Computed values

Compound, Symmetry, System, Functional, Remark, Result
orthorhombic Au5Ag (100) surface, "Cmmm, orthorhombic", film 12.4 angstroms in thickness, SOGGA, -, calculated VBM–CBM gap 0.00 eV
tetragonal SnGeSi4 (100) surface, "I-4m2, tetragonal", H-terminated 4.0 Å slab, r²SCAN, -, ionization potential (IP) 4.87 eV
trigonal Pb5SnS5Se, "P3m1, trigonal", "substitutional Ge on the Sn site (GeSn), on 1 of 4 sublattice sites", DD-PBE0, -, calculated largest gap near EF 0.587 eV; calculated E_LUMO − E_HOMO 0.587 eV
orthorhombic EuZnCuGa2, "I212121, orthorhombic", -, HSE, -, net spin moment 1.42 μB per atom
GeSi3C3Sn, P1, "As substituting for C (site 6 of 6), 1 in 12", r²SCAN, -, ΔE_sub 0.62 eV
monoclinic ordered Mg0.25Cd0.75S0.5Te0.5 (010) surface, "Cm, monoclinic", film 6.5 angstroms in thickness, HSE, -, EA 3.43 eV
tetragonal Zr2PdCu3In2, "P-4m2, tetragonal", "neutral Zr on the In site (ZrIn), 32-atom host supercell", r²SCAN, doubtful: the result may have an error that comes from the set-up or the analysis, mean outward NN displacement Δr around the defect -0.010 angstrom
Fe3Co4, -, "(001) thin film, slab thickness ca. 10 Å, Miller indices {100} in the underlying cubic lattice, Mn substitution at the outermost Co positions", GGA-PBEsol, -, net spin moment 2.72 μB per atom